Calculated properties

RPBE//rev-vdW-DF2 predicts that PhEt adsorbed on Mo(321) (PhEt: ethylbenzene) (remark: the same calculation in rev-vdW-DF2 missed its lab check) has an adsorption energy E_ads (negative = bound) of -0.84 eV and a formation energy with CH4(g) and H2(g) as reference states of 7.65 eV.
optB88-vdW//rev-vdW-DF2 predicts that Al(CH3CH(CH2)CH3)2(iPr-amd) adsorbed on Al-terminated θ-CuAl2(001) (iPr-amd: N,N'-diisopropylacetamidinate) (remark: the same calculation in rev-vdW-DF2 missed its lab check) has an adsorption energy E_ads (negative = bound) of -1.33 eV and an energy of formation from Al(s), CH4(g), NH3(g) and H2(g) of 8.79 eV.
r²SCAN+rVV10 gives TaF5 on clean NiAl(110) (coverage 1.08 per nm², intact) (remark: this method missed its lab check; counts from the monomer, though the vapour can be largely dimers) an adsorption energy (negative if bound) of -1.70 eV.
rev-vdW-DF2//r²SCAN+rVV10 predicts that TaCl5/hydroxylated anatase TiO2(001), terminal OH density 4.7 nm⁻² (coverage 0.78 per nm², intact) (remark: not checked against measurements; the real surface's reconstruction is left out) has an adsorption energy (negative if bound) of -1.28 eV.
rev-vdW-DF2 predicts that nitrogen atom bound to the bare copper(100) surface (coverage 0.99 per nm²) (remark: the same calculation in r2SCAN+rVV10 missed its lab check) has an adsorption energy (negative if bound) of -4.71 eV and a ΔE_ads relative to ½ N2(g) of 0.45 eV.
RPBE-D3//r²SCAN+rVV10 predicts that MeNH2 adsorbed on bare α-Al2O3(0001) (coverage 0.73 per nm², intact) has an adsorption energy (negative if bound) of -1.81 eV.
vdW-DF2 gives CH4 on Ir(111) precovered with 0.25 ML O in fcc sites, (2×2) cell (coverage 0.98 per nm², intact) (remark: not checked against measurements) an adsorption energy (negative if bound) of -0.18 eV.
r²SCAN+rVV10//rev-vdW-DF2 gives AlF_ads on rhodium (211) (remark: the same calculation in rev-vdW-DF2 missed its lab check; the slab's lower magnetic state isn't used) an adsorption energy E_ads (negative = bound) of -4.48 eV and a ΔEf (vs. Al(s), HF(g), H2(g)) of -4.03 eV.
RPBE//rev-vdW-DF2 gives CH3CHCH2* on tetragonal MoSi2(110) (Mo/Si termination) (remark: the same calculation in rev-vdW-DF2 missed its lab check) an adsorption energy E_ads (negative = bound) of -0.16 eV and a formation energy with CH4(g) and H2(g) as reference states of 2.88 eV.
RPBE//rev-vdW-DF2 gives CH2CO adsorbed on RhSi(011) (MnP type, b < a < c setting) with Si termination (remark: the same calculation in rev-vdW-DF2 missed its lab check) an adsorption energy E_ads (negative = bound) of -0.87 eV and a formation energy referenced to gas-phase CH4, H2O and H2 of 3.08 eV.
optB88-vdW//rev-vdW-DF2 gives Rh(CH2CHCH2)3* on Al/Rh-terminated RhAl(110) (remark: the same calculation in rev-vdW-DF2 missed its lab check) an adsorption energy E_ads (negative = bound) of -0.82 eV and a ΔEf (vs. Rh(s), CH4(g), H2(g)) of 9.55 eV.
rev-vdW-DF2//r²SCAN+rVV10 predicts that P(NMe2)3 adsorbed on α-cristobalite SiO2(101) with 4.9 single silanols per nm² (coverage 0.61 per nm², intact) (remark: the same calculation in r2SCAN+rVV10 missed its lab check) has an adsorption energy (negative if bound) of -0.89 eV.
vdW-DF2 gives benzaldehyde adsorbed on Ru(0001), with a full layer of H in fcc hollows (coverage 0.99 per nm², intact) (remark: not checked against measurements) an adsorption energy (negative if bound) of -0.55 eV.
RPBE-D3//r²SCAN+rVV10 predicts that Hf(NEtMe)4 adsorbed on Si(111), with one CH3 on each top Si atom (coverage 0.65 per nm², intact) (remark: not checked against measurements) has an adsorption energy (negative if bound) of -0.63 eV.
r²SCAN+rVV10//rev-vdW-DF2 predicts that SiH4/NiSi(010) (Ni/Si-terminated, axis convention b < a < c) (remark: the same calculation in rev-vdW-DF2 missed its lab check; some starts fell apart, so it may be short-lived) has an adsorption energy E_ads (negative = bound) of -0.99 eV.
RPBE-D3//r²SCAN+rVV10 gives HBr on hydroxylated m-HfO2(-111) (2.3 terminal OH, 2.3 bridging OH, 2.3 H2O per nm²) (coverage 0.76 per nm², intact) (remark: not checked against measurements; at best metastable, as a reacted form is lower in r2SCAN+rVV10) an adsorption energy (negative if bound) of -0.29 eV.
RPBE-D3//r²SCAN+rVV10 predicts that RuCp2 adsorbed on AlN(0001), with NH2 on three in four of the top Al atoms and NH3 on the rest (coverage 1.00 per nm², intact) (remark: not checked against measurements; the slab has an unscreened polarization field) has an adsorption energy (negative if bound) of -0.55 eV.
rev-vdW-DF2 gives benzaldehyde adsorbed on bare W(110) (coverage 0.88 per nm², intact) (remark: the same calculation in r2SCAN+rVV10 missed its lab check) an adsorption energy (negative if bound) of -4.27 eV.
optB88-vdW predicts that CF adsorbed on the clean C54 TiSi2(001) surface (coverage 0.64 per nm², intact) (remark: not checked against measurements; the thin slab distorts; the surface is metastable, as it has a lower form; at best metastable, as a reacted form is lower in r2SCAN+rVV10) has an adsorption energy (negative if bound) of -5.12 eV.
rev-vdW-DF2 predicts that CHCCCH/IrSi(011), Si-terminated, axes b < a < c (remark: this method missed its lab check) has an adsorption energy E_ads (negative = bound) of -3.05 eV and a formation energy with CH4(g) and H2(g) as reference states of 5.80 eV.
HSE06-D3//r²SCAN+rVV10 gives In(acac)3 adsorbed on bare β-Ga2O3(010) (coverage 0.49 per nm², intact) (remark: not checked against measurements; partly dissociated, with a bond stretched by over 18%; the surface is metastable, as it has a lower form) an adsorption energy (negative if bound) of -5.68 eV.
r²SCAN+rVV10 in VASP predicts that SiMe3(OMe) adsorbed on bare α-MoO3(010) (coverage 0.77 per nm², intact) (remark: not checked against measurements; at best metastable, as a reacted form is lower in r2SCAN+rVV10) has an adsorption energy (negative if bound) of -0.36 eV.
r²SCAN+rVV10 gives HCl on Si0.5Ge0.5(100)-(2×1):H, one H on every dimer atom (coverage 0.82 per nm², intact) (remark: not checked against measurements; one random arrangement of the alloy) an adsorption energy (negative if bound) of -0.20 eV.
HSE06-D3//r²SCAN+rVV10 gives C2H4 on hydroxyl-covered wurtzite ZnO (10-10) with μ1-OH, bridging OH and H2O densities of 3.0, 3.0 and 3.0 nm⁻², respectively (coverage 0.75 per nm², intact) (remark: not checked against measurements) an adsorption energy (negative if bound) of -0.33 eV.
optB88-vdW//rev-vdW-DF2 gives Al(N(CH3)2)2I/Al3Ta(110) (Al-terminated) (remark: the same calculation in rev-vdW-DF2 missed its lab check) an adsorption energy E_ads (negative = bound) of -3.23 eV and a formation energy w.r.t. Al(s) + CH4(g) + NH3(g) + HI(g) + H2(g) of -1.24 eV.
r²SCAN+rVV10//rev-vdW-DF2 predicts that surface-bound I atom on Si-terminated Mo3Si(110) (remark: the same calculation in rev-vdW-DF2 missed its lab check) has an adsorption energy E_ads (negative = bound) of -2.55 eV and a formation energy with HI(g) and H2(g) as reference states of -1.46 eV.
rev-vdW-DF2 predicts that HN(CH3)2 adsorbed on Al/Sc-terminated Al3Sc(111) (remark: this method missed its lab check) has an adsorption energy E_ads (negative = bound) of -1.15 eV and a formation energy referenced to gas-phase CH4, NH3 and H2 of 0.74 eV.
ωB97M-V//r²SCAN+rVV10 predicts that H2S adsorbed on hydroxylated monoclinic ZrO2(001), with 7.5 bridging OH per nm² (coverage 0.93 per nm², intact) (remark: not checked against measurements) has an adsorption energy (negative if bound) of -0.57 eV.